Calculated properties

At the ωB97X-D3(BJ) level, the transition state of the gas-phase protolysis WBr5 + HCOOH → W(HCOO)Br4 + HBr (doublet path) shows a W···Br separation in the bond undergoing cleavage of 2.80 Å, a breaking-bond W-Br MBO of 0.41, a H···O separation in the bond undergoing cleavage of 4.16 Å, a breaking-bond H-O MBO of 0.00, a bond-forming W···O distance of 1.86 Å and a Mayer bond order between the bond-forming W and O atoms of 1.11.